First-principles data

## MnSe₂Br (C2/m, no. 12)
HSE06 results
theoretical VBM–CBM gap: 0.0 eV